First-principles data

GGA-PBEsol predicts that Au6AsPO8 (P23) (remark: doubtful) has a mean density of states in a window of roughly ±0.4 eV centred on EF of 0.352 states/eV per atom.
GGA-PBEsol gives Ni3Ag3Sn2 (P4mm) (sheared by +3% between the [110] and [001] axes) a mean density of states in a window of roughly ±0.2 eV centred on EF of 0.582 states/eV per atom, an elastic strain energy of 2.208 meV per atom and a τ of 1.493 GPa.
GGA-PBEsol gives HfZr2NbO8 (Pmm2) (uniaxially strained by +1.5% along [100]) (remark: doubtful) a mean density of states in a window of roughly ±0.4 eV centred on EF of 0.256 states/eV per atom.
GGA-PBE predicts that Co4GeSi3 (R3) (under 2.5 GPa) has a mean atomic volume of 11.1 Å³ per atom.
GGA-PBEsol gives BiSb3SeTe5 (Imm2) ((001) plane strained biaxially by +0.75%) a longest Bi bond length in the first coordination shell of 3.153 Å and an ε⊥ (normal to the (001) plane) of -0.704 %.
PBE+D3(BJ) predicts that AgBiCl4 (C2/m) has a formation energy from the elements of -0.88 eV atom⁻¹.
PBE+D3 gives As4O3S3 (C2) a formation energy from the elements of -0.57 eV atom⁻¹.
DFT-LDA predicts that Nb2ZrC (P6_3/mmc) has a calculated E_gap of 0.00 eV.